Calculated properties

compound, symmetry, method, result
lithium calcium plutonium fluoride Li2CaPuF8, "I-4, #82", r2SCAN+U, formation energy -3.8 eV/atom
CaAuSi, P-6m2, r2SCAN, reflectance (450 nm) 53 %; reflectance (550 nm) 47 %; reflectance (633 nm) 52 %; reflectance (650 nm) 53 %